Simulation summary

- MoO2Cl2* → MoO2Cl* + Cl* on Mo(110) precovered with 10.7 O/nm², 1.12 nm² cell: optB88-vdW//rev-vdW-DF2 (remark: the same calculation in rev-vdW-DF2 missed its lab check on clean surfaces' barriers; the layer rearranges into a higher form than its reference, and a lower one may exist; an adsorbed state may be short-lived; it may split as it lands; the layer has a lower arrangement that the search missed; the saddle has no imaginary mode on a rigid slab; DFT didn't follow the whole path) activation energy from the adsorbed reactant 0.10 eV
- monoclinic HfO2 [P21/c], Sc on Hf's site next to a vacancy of O, on the O site with 4 Hf neighbours at a mean 2.20 Å, net spin 1 μB at charge 0 and 0 μB at charge -1, in a metastable form at charge 0: HSE06 + one-dimensional multiphonon theory (remark: such values missed their lab check badly, and real capture can be far faster) direct non-radiative multiphonon capture cross-section for electrons at room temperature, defect initially in charge state 0 1.8e-16 cm², direct non-radiative multiphonon capture cross-section for electrons at 150 K, defect initially in charge state 0 1e-16 cm², direct non-radiative multiphonon capture cross-section for electrons at 450 K, defect initially in charge state 0 3.1e-16 cm², direct multiphonon rate coefficient for electron capture at room temperature into the defect with initial charge q = 0 1.7e-09 cm³/s, thermal activation energy of σ_n near 300 K, electron capture at q = 0 0.03 eV